CrTiF6 (space group C2/m)
functional: r²SCAN+U
mean atomic volume: 13 Å3/atom

Fe2CuLi3O6 (space group No. 12)
functional: r²SCAN+U
mean atomic volume: 9 Å3/atom

Ag4LaSr (space group No. 71)
functional: r2SCAN meta-GGA
mean atomic volume: 26 Å3/atom

Sn2Hg2YbCa (space group No. 156)
functional: r2SCAN meta-GGA
mean atomic volume: 26 Å3/atom

Al6GaCu (space group No. 123)
functional: r2SCAN meta-GGA
mean atomic volume: 15 Å3/atom

TiRb2Sb2 (space group No. 72)
functional: r²SCAN+rVV10
mean atomic volume: 40 Å3/atom

Pd3CuO6 (space group No. 146)
functional: r2SCAN meta-GGA
mean atomic volume: 11 Å3/atom

Al2In2Ba3 (space group No. 12)
functional: r2SCAN meta-GGA
mean atomic volume: 37 Å3/atom

ScFeSr2O5 (space group No. 36)
functional: r²SCAN+U
mean atomic volume: 13 Å3/atom

Mo4Ta5 (space group No. 164)
functional: r2SCAN meta-GGA
mean atomic volume: 17 Å3/atom

Pd6PtAu5 (space group Cmmm)
functional: r2SCAN meta-GGA
mean atomic volume: 16 Å3/atom

Ba2MnAlTe5 (space group Cmc21)
functional: r²SCAN+rVV10
mean atomic volume: 34 Å3/atom

W3VTa (space group No. 63)
functional: r2SCAN meta-GGA
mean atomic volume: 16 Å3/atom

TiTl4Se4 (space group No. 14)
functional: r²SCAN+rVV10
mean atomic volume: 30 Å3/atom

PdV6Sb (space group No. 200)
functional: r2SCAN meta-GGA
mean atomic volume: 15 Å3/atom

ZrTaP (space group Pnma)
functional: r2SCAN meta-GGA
mean atomic volume: 17 Å3/atom